Calculated properties

Q: What does PBEsol ΔSCF on r²SCAN+rVV10 geometries give for a surface Mo atom (bonded to 10 Mo, and to Al of the adsorbate; level with the adsorbate-free surface's top heavy atom; one of 3 alike) beside the adsorbed product of the step AlMe* → Al* + Me* (earlier: AlMe3 monomer dissociates at its bond to Me, then the fragment gives Me to the face) on clean Mo(110) (0.89 nm⁻² coverage) (remark: its lab check passed, but had no case like this; the product may have lower forms)?
A: The Mo 3d5/2 core-level binding energy relative to E$_F$ (calibrated against one experimental peak) is 227.55 eV and the Mo 3d5/2 core-level shift with respect to the substrate line is -0.34 eV.